Calculations on an O atom (bonded to 1 In and 3 Zn; 3.92 Å from the defect) at an O vacancy (charge 0; the missing O was bonded to 1 In and 3 Zn; nearest metals In at 1.4 Å, Zn at 1.7 Å, Zn at 2.1 Å, Zn at 2.4 Å and Ga at 3.7 Å) in amorphous InGaZnO4 (cooled at 270 K/ps) with DFT-r2SCAN (remark: not checked against measurements; a learned potential made the glass; with the core hole its sign may differ) yield a ΔE_B(O 1s, initial state) with respect to the pristine-film O average of -0.16 eV and an initial-state contribution to the O 1s binding energy shift, referenced to the same atom with no defect present of 0.17 eV.

With r²SCAN with half a core hole, we obtain for an O atom (neighbours Zn at 1.87 Å (which has 3 O), Zn at 2.00 Å (5 O), Zn at 2.01 Å (4 O), In at 2.26 Å (6 O); 3.16 Å from the defect) at an O vacancy (charge 0; the missing O was bonded to 1 In and 3 Zn; nearest metals Zn at 1.7 Å, Zn at 1.8 Å, In at 2.0 Å, Zn at 2.4 Å and In at 3.3 Å) in amorphous In-Zn oxide (In:Zn = 1:3) (remark: such values missed their lab check; a learned potential made the glass) an O K-edge onset energy relative to that of the same atom in the defect-free cell of -0.63 eV and an O K-edge absorption centroid shift relative to the same atom without the defect of 0.05 eV.

With transition-state theory on r²SCAN+rVV10, we obtain for the reaction N-H* + SiMe3(NMe2) → N-SiMe3* + HNMe2 (SiMe3(NMe2) = (dimethylamino)trimethylsilane) on amorphous Si3N4 with 4.3 × 10¹⁴ F/cm² and 4.3 × 10¹⁴ NH/cm² (1.16 nm² cell, gas at 10 Pa) (remark: this method missed its lab check on sticking probabilities; its edge-sharing tetrahedra may be unusually reactive; one patch of a glass that a learned potential made; the slab has a lower form) an Arrhenius parameter E_a for the rate constant from the adsorbed state at 250 °C of 1.20 eV, a log10 of the attempt frequency for reaction from the adsorbed state in s⁻¹ at 250 °C of 11.7, a log10 k_fwd (k_fwd in s⁻¹, adsorbed reactant) at 250 °C of 0.2, a log10 of the reverse rate constant in s⁻¹ at 250 °C of -2.7 and a log10 γ (γ = reaction probability per collision) at 250 °C of -11.6.

Calculations on the reaction O-H* + Ru(PhEt)(Et-chd) → O-Ru(PhEt)(Et-chd·H)* (Ru(PhEt)(Et-chd) = (1-ethyl-1,4-cyclohexadiene)(ethylbenzene)ruthenium) at a full inhibitor layer of butylphosphonic acid (bound by BuPO3H2 + OH* → PC4H10O3* + H2O; 3.4 per nm²), less one molecule per cell, on amorphous SiO2 with 4.1×10¹⁴ OH/cm² (1.45 nm² cell, gas at 10 Pa) with transition-state theory on r²SCAN+rVV10 (remark: not checked against measurements; a spectator ligand has slipped on or left its metal; an unconfirmed saddle; one patch of a glass that a learned potential made; the product can fall back, so it assumes a further step that takes 1 s; the slab has a lower form; with estimated vibrations) yield a log10 of the site-normalised net rate (s⁻¹) at 150 °C, parallel reactions not considered of -26.8, a log10 of the site-normalised net rate (s⁻¹) at 250 °C, parallel reactions not considered of -24.9 and a log10 of the site-normalised net rate (s⁻¹) at 350 °C, parallel reactions not considered of -23.5.

Calculations on the fourth transition state in the aqueous cleavage of the Si-Si bond of Si(SiH3)(OH)2-SiH3 (a cluster model of silicon) by water (helped by ethylenediamine) (3 further explicit waters, etchant at 1 mol/L, associative path; at this point: H transfer) with ωB97M-V/SMD//B3LYP-D4 yield a central Si atomic charge (IAO) of 1.52 e and a leaving-silicon IAO charge of -0.01 e.

With transition-state theory on optB88-vdW//r²SCAN+rVV10, we obtain for the reaction O-H* + SiMe2(nBu)(NMe2) → O-SiMe2(nBu)* + HNMe2 (SiMe2(nBu)(NMe2) = butyl(dimethylamino)dimethylsilane) on amorphous HfO2 with 6.7×10¹⁴ OH/cm² (1.19 nm² cell, gas at 10 Pa) (remark: r2SCAN+rVV10 missed its lab check on sticking probabilities; one patch of a glass that a learned potential made) a log10 of the reverse rate constant in s⁻¹ at 250 °C of -6.5 and a log10 γ (γ = reaction probability per collision) at 250 °C of -5.4.

Calculations on a single Cu adatom at a close-packed Cu(100) step with Sn occupying half of the edge sites in alternation with transition-state theory on r²SCAN+rVV10 (remark: this method missed its lab check on barriers; the adatom is metastable, as it's lower once it enters or rearranges the surface; the added element's arrangement is assumed; the prefactor is assumed, and may be tenfold off) yield a rate constant k(25 °C) per path for descent of the step by the exchange mechanism of 2.7e+08 s⁻¹, a rate constant k(100 °C) per path for descent of the step by the exchange mechanism of 1.8e+09 s⁻¹, a rate constant k(250 °C) per path for descent of the step by the exchange mechanism of 1.6e+10 s⁻¹ and a rate constant k(400 °C) per path for descent of the step by the exchange mechanism of 5.4e+10 s⁻¹.

With PBE0-D3(BJ)//ωB97X-D3(BJ), we obtain for the gas-phase ion-pair formation e⁻ + Me2S2 → CH3SSCH2⁺ (rearranged) + H⁻ + e⁻ (parent molecule: dimethyl disulfide) (remark: not checked against measurements) a thermodynamic threshold energy at 0 K of 10.12 eV.

Calculations on wurtzite-type AlN ((0001) film at 0% biaxial strain, lowest unconstrained path found for polarization reversal in 48 formula units) with r²SCAN+rVV10 (remark: not checked against measurements) yield a ferroelectric switching barrier of 95.9 meV per formula unit.

With ωB97M-V/C-PCM//B3LYP-D4, we obtain for the Si-N bond-breaking step in wet etching of SiCN (modeled by the Si(CH3)(NH2)2-NHSiH3 cluster) by liquid water (3 further explicit waters, in pure water, associative path) (remark: this method missed its lab check) a free energy of the Si–N bond-breaking transition state TS4 relative to the isolated reactants at 25 °C of 36.1 kJ/mol and a relative Gibbs energy of the post-reaction complex (25 °C, separated reactants as zero) of -24.4 kJ/mol.

With r²SCAN+rVV10, we obtain for the reaction Hf(MeCp)2Me(OMe) → Hf(MeCp)2(OMe)* + Me* (Hf(MeCp)2Me(OMe) = methoxo(methyl)bis(methylcyclopentadienyl)hafnium) at a full inhibitor layer of acetic acid (bound by AcOH → C2H3O2* + ½ H2; 7.4 per nm²), less one molecule per cell, on bare W(110) (1.48 nm² cell) (remark: not checked against measurements; from a constrained structure, not a true saddle; the inhibitors move aside, over an unknown barrier) a ΔE‡ relative to the separated reactants of 3.47 eV, an E_a from the adsorbed state of 4.02 eV and a ΔE_TS = E_TS(with inhibitor) − E_TS(without inhibitor), best site on each surface of 6.55 eV.

Calculations on MoO2Cl2 adsorbed on a full inhibitor layer of (dimethylamino)trimethylsilane (bound by SiMe3(NMe2) + H* → SiC3H9* + C2H7N; 2.5 per nm²) on amorphous Si2N2O with 1.7 NH2, 3.4 OH and 3.4 NH per nm² (1.18 nm² cell) with rev-vdW-DF2//r²SCAN+rVV10 (remark: not checked against measurements; one patch of a glass that a learned potential made; the slab has a lower form) yield an E_ads of the molecule (negative = bound) of -0.37 eV.